First-principles data

an intermediate of the gas-phase silylation Ni(CH2CHCH2)Cp + Si2Cl6 → Ni(SiCl3)Cp + SiCl3CH2CHCH2 (2S+1 = 1, sole reacting bonds present: Ni–C (reactant side), Ni–Si (product side)) was studied in PW6B95-D3(BJ)//ωB97X-D3(BJ) (remark: not checked against measurements), where its relative enthalpy at 298 K (vs. separated reactants) equals -23.1 kJ/mol.

Within B3LYP-D4/C-PCM with no outer waters, [Ru(C2H3O2)2(OH)(H2O)3] dissolved in water (octahedral, doublet, ligand bound by 2 carboxyl O; ligand, in any protonation state: acetate) is found to have a max. harmonic vib. freq. of 3793 1/cm.

Within harmonic transition-state theory on rev-vdW-DF2, the reaction Ir(MeCp)(chd)* → Ir(chd)* + (MeCp)* on Ir(111) precovered with 5.6 CO per nm² (1.61 nm² cell, chd: 1,3-cyclohexadiene) (remark: this method missed its lab check on clean surfaces' barriers; DFT didn't follow the whole path) is found to have a log10 of the backward rate constant in site⁻¹ s⁻¹ at 300 °C and unit coverages of -17.1.

The reaction Si-O-H* + GaMe3 → Si-O-GaMe2* + CH4 (next cycle's ligand exchange; following O-H* + SiCl4 → O-SiCl3* + HCl and then O-SiCl3* + H2O → O-SiCl2(OH)* + HCl and then O-SiCl2(OH)* + H2O → O-SiCl(OH)2* + HCl and then O-SiCl(OH)2* + H2O → O-Si(OH)3* + HCl; the grafted Si is bonded to one O of the surface) on α-cristobalite SiO2(101) with 4.9 single silanols per nm² (1.63 nm² cell) was studied in r²SCAN+rVV10, where its highest occupied orbital energy E_HOMO of the unreacted slab (vacuum level at zero) equals -7.95 eV, its slab LUMO energy relative to vacuum before the reaction step equals -1.39 eV and its outward dipole change Δμ per cell (TS − initial surface) equals 0.04 e Å.

Ge at the Σ5 (310)[001] symmetric tilt grain boundary in fcc Rh (one solute atom per 0.91 nm²) was studied in RPBE (remark: the same calculation in r2SCAN missed its lab check), where its E_seg,min (from a bulk Rh substitutional site, negative if bound) equals -0.59 eV.

Within RPBE on rescaled r²SCAN geometries, the bound vacancy–fluorine pair in V (vanadium) in Im-3m (equilibrated vacancies, P_F2 = 1 bar, provided no compound phase forms) (remark: not checked against measurements; run without spin, though r2SCAN would give the crystal moments; beyond the dilute limit, so only a formal value) is found to have a log10 of the equilibrium concentration of dissolved F in atoms per host atom at 100 °C of 4.3, a log10 of the equilibrium concentration of dissolved F in atoms per host atom at 400 °C of 0.8 and a log10 of the equilibrium concentration of dissolved F in atoms per host atom at 800 °C of -0.7.

Al(CH3CH(CH2)CH3)Cl/NiAl(100) (Al termination) was studied in RPBE//rev-vdW-DF2 (remark: the same calculation in rev-vdW-DF2 missed its lab check), where its E_f (vs. Al(s), CH4(g), HCl(g), H2(g)) equals 1.10 eV.

Within PBEsol (partly with r²SCAN force constants) + T-matrix and Boltzmann transport, a substitutional Mn impurity at the Ga site in ZnInGaO4 (indium gallium zinc oxide) in R3m (BTE-RTA, 300 K, ordered host, q = 0, spin moment 4 μ_B per defect, n_def = 1 × 10²⁰ cm⁻³) (remark: the same calculation in r2SCAN missed its lab check; leaves out scattering by the defect's spin or reorientation; the real, disordered material conducts heat much less well) is found to have a cut-off frequency below which phonon modes account for 50% of the lattice heat conduction of 1.7 THz and a phonon mean-free-path threshold below which 50% of heat conduction occurs of 160 nm.

A substitutional Nb impurity at the Si site in zinc-blende SiGe in F-43m (ordered phase of the alloy, minimum-energy defect configuration at each q) was studied in HSE06 hybrid DFT (remark: not checked against measurements), where its relaxation volume in charge state +1 with the Fermi level at the valence band maximum equals 1.4 Å³, its Ω_rel for q = +1 with E_F at the conduction-band minimum equals -1.4 Å³, its linear strain dependence of the formation energy under in-plane biaxial tension on (001), defect charge +1, Fermi level pinned at the valence band edge equals -10 meV/%, its strain derivative of the defect formation energy for uniaxial stress along [110] (tensile strain positive), charge state +1, E_F at the VBM, minimum over defect orientations equals -58 meV/% and its upper limit over orientations of the formation energy vs. tensile strain slope, uniaxial stress along [110], charge +1, Fermi energy at the valence band edge equals 49 meV/%.

gaseous EtCOOH (name: propionic acid) was studied in G0W0@ωB97X-D3(BJ)//ωB97X-D3(BJ) (remark: not checked against measurements), where its negative of the energy of occupied level 11 relative to vacuum, counted from the highest, degenerate levels grouped equals 22.4 eV, its negative of the energy of occupied level 12 relative to vacuum, counted from the highest, degenerate levels grouped equals 25.4 eV, its negative of the energy of occupied level 13 relative to vacuum, counted from the highest, degenerate levels grouped equals 31.7 eV and its negative of the energy of occupied level 14 relative to vacuum, counted from the highest, degenerate levels grouped equals 34.3 eV.

Within HSE06 hybrid DFT, Cu on Zn's site next to Li on Zn's site in wurtzite ZnO in P63mc (charge -1, spin 1/2, about Cs symmetry, nucleus: Zn with 4 O at 1.97 to 1.98 Å, 3.25 Å from the atom with the most spin, mean of 2 alike) (remark: the isotropic part lacks core polarization) is found to have a ⁶⁷Zn Fermi contact parameter a of 0.91 MHz and a b(⁶⁷Zn) (hyperfine convention A∥ = a + 2b) of 0.31 MHz.

one H2 molecule on free-standing monolayer 1H-MoS2 with a vacancy of one Mo and three of its S neighbours (cut from the upper face) was studied in RPBE-D3(0) on r²SCAN+rVV10 geometries (remark: r2SCAN+rVV10 missed its lab check on the few such cases measured; the defect has reconstructed, with an atom moved to another site; one such state, which may not be the lowest), where its energy relative to the free gas when chemisorbed equals 0.234 eV.